DFT results

Compound, Space group, System, Theory, Theoretical band gap [eV]
ordered Na0.25Li0.75AuBr2, R-3m, "(0001) biaxial strain, ε = +2.4%", GLLB-SC, 4.68
ThBi, R-3m, uniaxially strained by +1% along [0001], LDA, 0.00